Calculated properties

formula	symmetry	case	method	atomic volume [Å^3/atom]
rhombohedral Ti2CoAl3	No. 166	under 4 GPa	hybrid DFT (HSE06)	14.1
orthorhombic Re5Ga	No. 65	-3% equibiaxial strain in (100)	DFT (r2SCAN)	14.3